Calculated properties

Crystal & Space group & Theory & Result \\
\hline
gallium(III) phosphate & I$\bar{4}$, no. 82 & DFT (r2SCAN) & elastic constant (C11) 59.7 GPa; elastic constant (C12) -9.9 GPa; elastic constant (C13) 22.9 GPa; elastic constant (C33) 58.5 GPa; elastic constant (C44) 20.7 GPa; elastic constant (C66) 18.8 GPa \\
zirconium(II) bromide & P$\bar{1}$, no. 2 & r2SCAN+rVV10 & elastic constant (C45) 1.8 GPa; elastic constant (C46) -0.6 GPa; elastic constant (C56) -1.2 GPa \\
YScFe2Ge2C & Cm & DFT (r2SCAN) & elastic constant (C11) 228 GPa; elastic constant (C12) 78.2 GPa; elastic constant (C13) 45.3 GPa; elastic constant (C22) 178 GPa; elastic constant (C23) 96.3 GPa; elastic constant (C33) 187 GPa \\
Ba$_6$Sr$_3$Pd & R$\bar{3}$m, no. 166 & DFT (r2SCAN) & elastic constant (C11) 19.7 GPa; elastic constant (C12) 8.1 GPa; elastic constant (C13) 3.8 GPa; elastic constant (C33) 22.5 GPa; elastic constant (C44) 4.3 GPa; elastic constant (C14) 0.9 GPa \\
Mg$_2$SnVO$_6$ & P1, no. 1 & r2SCAN+U & elastic constant (C44) 99.2 GPa; elastic constant (C55) 90.9 GPa; elastic constant (C66) 98.5 GPa; elastic constant (C14) 3.7 GPa; elastic constant (C15) -12.8 GPa; elastic constant (C16) 10.1 GPa \\
Sr$_8$Cr$_3$N$_8$ & C2/m, no. 12 & DFT (r2SCAN) & elastic constant (C44) 33.8 GPa; elastic constant (C55) 31.2 GPa; elastic constant (C66) 34.1 GPa; elastic constant (C15) 7.3 GPa; elastic constant (C25) -1.2 GPa; elastic constant (C35) 5.7 GPa \\
HfTi$_5$Rh$_6$ & Immm, no. 71 & DFT (r2SCAN) & elastic constant (C44) 64.2 GPa; elastic constant (C55) 95.1 GPa; elastic constant (C66) 60.4 GPa \\
Pd$_8$Sb$_2$As & C2/m, no. 12 & DFT (r2SCAN) & elastic constant (C44) 33.7 GPa; elastic constant (C55) 21.8 GPa; elastic constant (C66) 29.3 GPa; elastic constant (C15) -14.6 GPa; elastic constant (C25) 6.3 GPa; elastic constant (C35) 19.6 GPa \\
CuS$_2$O$_7$ & P$\bar{1}$, no. 2 & DFT (r2SCAN) & elastic constant (C45) 6.1 GPa; elastic constant (C46) -10.9 GPa; elastic constant (C56) -4.8 GPa \\
CsRb$_2$PuF$_6$ & P2$_1$/c, no. 14 & DFT (r2SCAN) & elastic constant (C44) 8.9 GPa; elastic constant (C55) 7.7 GPa; elastic constant (C66) 6.6 GPa; elastic constant (C15) 1.3 GPa; elastic constant (C25) 1.0 GPa; elastic constant (C35) 3.8 GPa \\
SrCu$_2$GaAl$_2$ & Cmcm, no. 63 & DFT (r2SCAN) & elastic constant (C44) 67.2 GPa; elastic constant (C55) 63.7 GPa; elastic constant (C66) 53.1 GPa \\
Ca2CuN & Cmcm & DFT (r2SCAN) & elastic constant (C11) 109 GPa; elastic constant (C12) 28.4 GPa; elastic constant (C13) 31.3 GPa; elastic constant (C22) 78.9 GPa; elastic constant (C23) 36.1 GPa; elastic constant (C33) 128 GPa \\
NH4AlBP2O8(OH) & P21/c & DFT (r2SCAN) & elastic constant (C46) 21.9 GPa \\
Sr$_3$In$_4$Ge$_2$ & C2/m, no. 12 & DFT (r2SCAN) & elastic constant (C44) 30.8 GPa; elastic constant (C55) 13.8 GPa; elastic constant (C66) 34.2 GPa; elastic constant (C15) -4.5 GPa; elastic constant (C25) -5.8 GPa; elastic constant (C35) -8.8 GPa \\
Y$_2$CoZn$_2$ & C2/m, no. 12 & DFT (r2SCAN) & elastic constant (C11) 96.4 GPa; elastic constant (C12) 58.4 GPa; elastic constant (C13) 46.9 GPa; elastic constant (C22) 88.4 GPa; elastic constant (C23) 56.3 GPa; elastic constant (C33) 114 GPa \\
AlW$_3$O$_8$ & P$\bar{1}$, no. 2 & r2SCAN+U & elastic constant (C45) -8.3 GPa; elastic constant (C46) -21.1 GPa; elastic constant (C56) 2.9 GPa \\
Hf$_7$P$_4$ & C2/m, no. 12 & DFT (r2SCAN) & elastic constant (C11) 202 GPa; elastic constant (C12) 111 GPa; elastic constant (C13) 135 GPa; elastic constant (C22) 256 GPa; elastic constant (C23) 120 GPa; elastic constant (C33) 221 GPa \\
Ba$_3$In$_2$As$_4$ & Pnnm, no. 58 & r2SCAN+rVV10 & elastic constant (C44) 40.6 GPa; elastic constant (C55) 28.0 GPa; elastic constant (C66) 20.3 GPa \\
C12H8CaN2O6 & P21/c & r2SCAN+rVV10 & elastic constant (C46) 6.5 GPa \\
LaNi2As2 & P4/nmm & DFT (r2SCAN) & elastic constant (C11) 196 GPa; elastic constant (C12) 84.1 GPa; elastic constant (C13) 88.9 GPa; elastic constant (C33) 200 GPa; elastic constant (C44) 67.8 GPa; elastic constant (C66) 47.9 GPa \\
Mg$_{14}$TiZn & P$\bar{6}$m2, no. 187 & DFT (r2SCAN) & elastic constant (C11) 73.7 GPa; elastic constant (C12) 36.6 GPa; elastic constant (C13) 18.2 GPa; elastic constant (C33) 98.5 GPa; elastic constant (C44) 23.4 GPa \\
TaW$_8$ & I4/mmm, no. 139 & DFT (r2SCAN) & elastic constant (C11) 527 GPa; elastic constant (C12) 195 GPa; elastic constant (C13) 196 GPa; elastic constant (C33) 526 GPa; elastic constant (C44) 139 GPa; elastic constant (C66) 138 GPa \\
ZrTi$_2$Te & Cmcm, no. 63 & DFT (r2SCAN) & elastic constant (C44) 63.0 GPa; elastic constant (C55) 50.7 GPa; elastic constant (C66) 64.2 GPa \\
Y4AlSi4 & C2/m & DFT (r2SCAN) & elastic constant (C11) 194 GPa; elastic constant (C12) 52.1 GPa; elastic constant (C13) 32.6 GPa; elastic constant (C22) 160 GPa; elastic constant (C23) 60.7 GPa; elastic constant (C33) 185 GPa \\